PBE0-D3(BJ) on r2SCAN+rVV10 geometries predicts that the reaction Si-O + H2S → Si-SH + H-O of one molecule with one Si-O bond in a-SiO2 (1 OH per 6 Si, Si36O75H6 supercell) (local geometry of one site selected for a low transition state: Si–O 1.61 Å, Si–O–Si 140°, 4 O nearest neighbours at the attacked Si, 2 Si at the leaving O) (remark: the same calculation in r2SCAN+rVV10 missed its lab check on reaction energies; the glass is a bond-switching model) has a ΔEr with respect to the isolated gas molecule and the empty glass host (exothermic if < 0) of 0.51 eV.